MgHgTeSe (Pm) by DFT-r2SCAN => average distance between Te and its 4 nearest neighbours 2.793 Å, average distance between Se and its 4 nearest neighbours 2.662 Å
CsKNa2Te2 (P21/m) by DFT-HSE06 => average distance between Te and its 4 nearest neighbours 3.156 Å
Cu4Hg2Si2S4TeSe3 (P1) by DFT-HSE06 => average distance between Te and its 4 nearest neighbours 2.597 Å
Cd3Zn2Se3TeS (Cm) by DFT-HSE06 => average distance between Te and its 4 nearest neighbours 2.755 Å, average distance between S and its 4 nearest neighbours 2.458 Å
Cu2ZnSiS3Te (Cc) by DFT-PBEsol => average distance between Te and its 4 nearest neighbours 2.508 Å
Mg2Cd4S4TeSe (Cm) by DFT-r2SCAN => average distance between Te and its 4 nearest neighbours 2.770 Å, average distance between Se and its 4 nearest neighbours 2.620 Å
Cu4Ge2S2Te3Se (P1) by DFT-r2SCAN => average distance between Te and its 4 nearest neighbours 2.566 Å
ordered Nb2Te2.5S0.5 (Cm) by DFT-PBEsol => average distance between Te and its 4 nearest neighbours 2.825 Å, average distance between S and its 4 nearest neighbours 2.697 Å
Cu2In2TeSeS2 (P1) by DFT-PBEsol => average distance between Te and its 4 nearest neighbours 2.669 Å
Cu6V2S4TeSe3 (Cm) by DFT-r2SCAN => average distance between Te and its 4 nearest neighbours 2.554 Å, average distance between Se and its 4 nearest neighbours 2.399 Å
Li2AlGaTe4 (Pc) by DFT-PBEsol => average distance between Te and its 4 nearest neighbours 2.681 Å
Nb2TeS2 (Cm) by DFT-PBEsol => average distance between Te and its 4 nearest neighbours 2.842 Å, average distance between S and its 4 nearest neighbours 2.540 Å